Calculated properties

HSE06 run on In2TlF7 (Cmmm) finished: net moment = 0.0 μB per atom
r²SCAN+rVV10 run on LuBN2 (I-42d) finished: energy of formation = -1.3 eV per atom
r²SCAN+U+V run on Co3MnF12 (C2/c), element: Mn finished: mean U by linear response in r2SCAN = 6.12 eV, mean V to the ligands by linear response in r2SCAN = 1.30 eV
r²SCAN run on Ta2ZnGa2Al3 (P-4m2) finished: volume = 15 Å³ per atom
r²SCAN+rVV10 run on CoRbO2 (Cmcm) finished: largest atomic moment = 1.57 μB, magnetisation = 0.00 T, lead of parallel spins over the best other order = -114.7 meV per magnetic atom
r²SCAN run on Bi3Sr11N3Te2 (P4mm) finished: energy of formation = -1.2 eV per atom
HSE06, on r²SCAN's cells run on CaSe (P6_3/mmc) finished: HSE06 gap's slope with the logarithm of the volume = 1.86 eV, HSE06 gap's slope with pressure = -36.2 meV per GPa
r²SCAN run on Ga5CoU (P4/mmm), NSP calculation finished: energy of formation = -0.3 eV per atom
r²SCAN run on ThPb2O4 (P4/nmm) finished: energy of formation = -2.5 eV per atom
HSE06 run on K3VO4 (Cmc21) finished: calculated least direct gap = 5.54 eV
r²SCAN run on MgTb2S4 (Cmc2_1) finished: volume = 22 Å³ per atom
r²SCAN run on NaLiGd2O4 (P21) finished: net moment = 0.0 μB per atom
r²SCAN+U+rVV10 run on Sc7CoI12 (R-3) finished: density = 4.87 g/cm³, energy above competing phases = -17 meV/atom
r²SCAN run on KOsO4 (I-4) finished: density = 4.81 g/cm³, energy above competing phases = 8 meV/atom, cohesive energy = 4.78 eV/atom
r²SCAN+U run on V7O8 (Amm2) finished: net moment = 0.0 μB per atom
r²SCAN+rVV10 run on Tl2GeTe3 (P2_1/c) finished: calculated band gap = 0.4 eV